compound; space group; theory; shear modulus [GPa]; Young's modulus [GPa]
orthorhombic germanium(II) sulfide; -; r2SCAN+D4; 25; 58
PrCr2Si2C; P4/mmm; GGA-PBEsol; 124; 299